Simulation summary

Al(111)/MgTiO3(01-12) junction, coincidence cell 3
functional: r2SCAN+rVV10
remark: this method failed a lab check: work of separation
work per unit area to separate the interface into two free surfaces: 1.25 J/m2

Os(0001) bonded to MgO(110)
functional: r2SCAN+rVV10 with HSE06 band edges
Schottky barrier height for electrons: 3.08 eV

junction between GaAsP (P fraction 0.3125) and Hg0.1875Zn0.1875Mg0.625S (substrate: GaAs(110))
functional: HSE06+SOC
valence band discontinuity ΔE_v (positive if higher in GaAs0.6875P0.3125): 1.80 eV
calculated E_g(GaAs0.6875P0.3125): 1.50 eV
calculated E_g(Hg0.1875Zn0.1875Mg0.625S): 3.06 eV

film of PtGe(001) on trigonal Si3N4(10-10)
functional: r2SCAN+rVV10 with HSE06 band edges
remark: this method failed a lab check: a barrier's change between two metals on one substrate
Schottky barrier height for electrons: 4.15 eV
Schottky barrier height for holes: 1.99 eV

R-3c NaNO3(0001) on P-3m1 Tm2O2S(0001)
functional: r2SCAN+rVV10 with HSE06 band edges
remark: 4f levels left out
valence band discontinuity ΔE_v (positive if higher in NaNO3): -2.05 eV
conduction band discontinuity ΔE_c (positive if higher in NaNO3): -1.05 eV

Fm-3m BaTe(100) on P4/mbm KAlF4(001)
functional: r2SCAN+rVV10
work per unit area to separate the interface into two free surfaces: 0.250 J/m2
smallest cross-interface atomic separation: 3.37 Å
interface dipole: 0.720 eV

Pnnm Ti2Se(100) on P-4m2 HgCdTe2(100) [zincblende (110)]
functional: r2SCAN+rVV10
smallest cross-interface atomic separation: 2.69 Å
interface dipole: -0.441 eV

film of Pd7Se2(001) on SrS(100)
functional: r2SCAN+rVV10 with HSE06 band edges
remark: this method failed a lab check: a barrier's change between two metals on one substrate
Schottky barrier height for electrons: 1.71 eV
Schottky barrier height for holes: 1.70 eV

Si2CN4(100)/ZnSnAs2(110) junction
functional: r2SCAN+rVV10
work per unit area to separate the interface into two free surfaces: 1.06 J/m2
smallest cross-interface atomic separation: 1.90 Å
interface dipole: 0.878 eV

ZrFe6Ga6 (space group Immm)
functional: r2SCAN meta-GGA
maximum local magnetic moment: 2.56 μ_B
volume magnetization μ_0M: 0.897 T
modulus of the electron spin polarization P(E_F): 42 %
magnetic energy difference ΔE = E_other − E_FM (lowest-energy other order): 25 meV per magnetic atom

Sn(110)/HfC(100) junction
functional: r2SCAN+rVV10
work per unit area to separate the interface into two free surfaces: 1.48 J/m2
smallest cross-interface atomic separation: 2.31 Å
Φ(Sn) − Φ(HfC): 0.291 eV

NaH(100) deposited on BaHCl(001)
functional: r2SCAN+rVV10 with HSE06 band edges
valence band discontinuity ΔE_v (positive if higher in NaH): 0.826 eV
conduction band discontinuity ΔE_c (positive if higher in NaH): 1.29 eV

In(101) bonded to tetragonal zirconia-structured HfO2(001)
functional: r2SCAN+rVV10
interfacial distance: 2.48 Å

film of ZrSi2(010) on InSiTe3(0001)
functional: r2SCAN+rVV10 with HSE06 band edges
remark: this method failed a lab check: a barrier's change between two metals on one substrate
Schottky barrier height for electrons: 0.0735 eV
Schottky barrier height for holes: 0.800 eV

LaSn3(111)/Au(111) junction
functional: r2SCAN+rVV10
work per unit area to separate the interface into two free surfaces: 1.93 J/m2
smallest cross-interface atomic separation: 2.73 Å
Φ(LaSn3) − Φ(Au): -1.56 eV

film of Ag(100) on AlN(10-10)
functional: r2SCAN+rVV10 with HSE06 band edges
remark: this method failed a lab check: a barrier's change between two metals on one substrate
Schottky barrier height for electrons: 3.18 eV
Schottky barrier height for holes: 2.47 eV